Computed values

slab model of the orthorhombic Pca21 Hf0.5Zr0.5O2 (010) surface (free-standing, 6 cation layers), polar axis c, Hf and Zr in alternate planes, with 2 × (O replaced by NH) on each face per 27 Å² cell; r²SCAN+rVV10 (remark: not checked against measurements; sensitive to the arrangement of H); magnitude of the difference between its faces' vacuum levels 0.02 eV
free-standing ZrO2 slab (parent phase: monoclinic P21/c, orientation: (-101), cation layers: 8), with 3 NH3 taken up on each face per 35 Å² cell; r²SCAN on r²SCAN+rVV10 geometries (remark: not checked against measurements; sensitive to the arrangement of H); magnitude of the difference between its faces' vacuum levels 0.00 eV